GdScO3 (P21/m) was studied in DFT (PBEsol), where its shortest distance between two atoms equals 1.991 Å.

CoPt2Ni3 (Cm) was studied in DFT (r2SCAN), where its shortest distance between two atoms equals 2.529 Å.

pyroxene-type FeGeO3 was studied in DFT (r2SCAN), where its shortest distance between two atoms equals 1.726 Å.

In4HgTe3 (P2/c) was studied in DFT (r2SCAN), where its shortest distance between two atoms equals 3.043 Å.

InBiS2 (P21/m) was studied in DFT (r2SCAN), where its shortest distance between two atoms equals 2.611 Å.

Fe5Ni7 (C2/m) was studied in DFT (PBEsol), where its shortest distance between two atoms equals 2.442 Å.

Within DFT (r2SCAN), Ta4CN (C2/m) is found to have a shortest distance between two atoms of 2.175 Å.

Within DFT (r2SCAN), RhAsP (P21/c) is found to have a shortest distance between two atoms of 2.325 Å.

Within DFT (PBEsol), Sr2In3Bi2 (C2/m) is found to have a shortest distance between two atoms of 2.911 Å.

Au2SnBi2 (P21/m) was studied in DFT (PBEsol), where its shortest distance between two atoms equals 2.721 Å.

Within DFT (r2SCAN), TaMo10 (C2/m) is found to have a shortest distance between two atoms of 2.702 Å.

Within DFT (r2SCAN), In3NAsSb (Cm) is found to have a shortest distance between two atoms of 2.169 Å.

TiGeO4 (C2/m) was studied in hybrid DFT (HSE06), where its shortest distance between two atoms equals 1.876 Å.

Ba2Cu2BiS5 (C2/m) was studied in DFT (r2SCAN), where its shortest distance between two atoms equals 2.265 Å.

Within DFT (r2SCAN), YScN2 (C2/m) is found to have a shortest distance between two atoms of 2.279 Å.

Within DFT (r2SCAN), TiNbAl6 (C2/m) is found to have a shortest distance between two atoms of 2.691 Å.